At the HSEsol+SOC level, Ir₂Sc₃Mg [P4/mmm, tetragonal] shows a calculated bandgap of 0.00 eV.

According to HSE12s, ZnPt [Pmmn, orthorhombic] has a calculated bandgap of 0.00 eV.

According to PBEsol, YLa₅C₃Se₃ [Cm, monoclinic] (remark: doubtful: the gap is so narrow that the bands may be crossed or inverted) has a calculated bandgap of 0.10 eV.

At the HSE06 level, GaIn₄As₄Sb [Imm2, orthorhombic] shows a calculated bandgap of 0.20 eV.

According to PBEsol, the BiSnNi(11-20) surface [R-3m, rhombohedral] (film thickness 6.4 Å) has a calculated bandgap of 0.00 eV.

At the r2SCAN level, the BiSc₃S₆(010) surface [P2₁/m, monoclinic] (film thickness 5.6 Å) shows a calculated bandgap of 2.02 eV.

At the PBEsol level, Ag2CdGeS2Se2 [Fmm2] (remark: doubtful: the gap is so narrow that the bands may be crossed or inverted) shows a calculated bandgap of 0.02 eV.

At the HSE06 level, YbH₂O₂Cl [P2₁/m, monoclinic] (remark: doubtful; 4f levels left out) shows a calculated bandgap of 6.27 eV.

According to HSE06, Pt4PdZn5 [P4/mmm] has a calculated bandgap of 0.00 eV.

According to PBEsol+DMFT, a (010)-cut slab of Al₅Fe₆Mn (thickness ≈ 12 Å, indexed as {110} in the underlying cubic cell, Sn substituted for the outermost Al) has a calculated bandgap of 0.00 eV.

At the HSE06 level, the PtGdP(11-20) surface [P-6m2, hexagonal] (film thickness 10.3 Å) shows a calculated bandgap of 0.00 eV.

At the HSE06 level, the Al₃Cu(11-20) surface [R-3m, rhombohedral] (film thickness 7.0 Å) shows a calculated bandgap of 0.00 eV.

At the HSE06 level, the (100) surface of SrCo2GeN [Cmcm] (7.8 Å film) shows a calculated bandgap of 0.00 eV.

According to r2SCAN, the Mo₃Ti(010) surface [Cmmm, orthorhombic] (film thickness 11.2 Å) has a calculated bandgap of 0.00 eV.

According to HSE06, the cotunnite HfO₂(010) surface (film thickness 4.9 Å) has a calculated bandgap of 6.22 eV. In experiments on bulk HfO2 (phase not stated), the band gap is 5.78 eV.

According to HSE12s, the Mo₄W₂TaTi₂(100) surface [C2/m, monoclinic] (film thickness 12.7 Å) has a calculated bandgap of 0.00 eV.

According to HSEsol, a (110) film of CaLaS2 (about 12 Å thick ({100} on the underlying cubic axes), with Pb for the outermost Ca) has a calculated bandgap of 0.00 eV.

At the PBEsol level, the Ni₃Co₄Ru(110) surface [Pmm2, orthorhombic] (film thickness 10.1 Å) shows a calculated bandgap of 0.00 eV.

According to HSE06, Rh₅V₄ [I4/mmm, tetragonal] has a calculated bandgap of 0.00 eV.

According to mBEEF, PbSnBeMgAs₄ [I-4, tetragonal] has a calculated bandgap of 0.58 eV.

At the HISS level, the NiRh₂Ge(110) surface [Fm-3m, cubic] (film thickness 8.3 Å) shows a calculated bandgap of 0.00 eV.

At the WC level, the Ag₂Au₂La(100) surface [I4/mmm, tetragonal] (film thickness 8.0 Å) shows a calculated bandgap of 0.00 eV.

At the LDA level, the BiSc₂SbO₈(010) surface [Cmmm, orthorhombic] (film thickness 10.4 Å) shows a calculated bandgap of 0.48 eV.

At the HSE06 level, ZnCdGe₂O₆ [C2/c, monoclinic] shows a calculated bandgap of 3.94 eV.

According to PBEsol, the In₅NiPd₆(001) surface [Immm, orthorhombic] (film thickness 19.4 Å) has a calculated bandgap of 0.00 eV.

At the r2SCAN level, the Ti₂Zr₃Mg(110) surface [P4/mmm, tetragonal] (film thickness 6.4 Å) shows a calculated bandgap of 0.00 eV.

At the BEEF-vdW level, Y4InSe3 [I4/mmm] shows a calculated bandgap of 0.00 eV.

At the HSE06 level, the CuAu₃(001) surface [Pmmn, orthorhombic] (film thickness 9.8 Å) shows a calculated bandgap of 0.00 eV. Experiment gives bulk CuAu3 (ordered L1_2, Pm-3m) a band gap of 0 eV (metallic, no gap).

According to HSE12s, the ordered W₀.₅Mo₀.₅(100) surface [P4/nmm, tetragonal] (film thickness 6.7 Å) has a calculated bandgap of 0.00 eV.

According to HSE03, Pt₂SnSTe₃Se₂ [Cm, monoclinic] has a calculated bandgap of 0.00 eV.

According to HSE06, BaCu2Si [Pmmn] has a calculated bandgap of 0.00 eV.

According to TASK, the MgTe(100) surface [P4₂/mnm, tetragonal] (film thickness 7.8 Å) has a calculated bandgap of 4.41 eV. Experimentally, bulk MgTe (phase not stated) has a band gap of 3.49 eV.